Computed values

a mean-field microkinetic model on r²SCAN+rVV10//rev-vdW-DF2 (worse than guessing on published processes) run on thermal ALD of Mo on Mo(321) from MoCl4, then H2, doses: 10 Pa for 2 s then 100 Pa for 10 s, with 5 s purges (remark: this model missed its lab check; depends on steps whose barriers are unknown; every site acts as a step edge in the model; no growth of Mo, with solid MoCl2 favoured; that may be false, as this functional puts deposition too far uphill) finished: net Mo growth per cycle (300 °C) = 0.00 atoms/nm²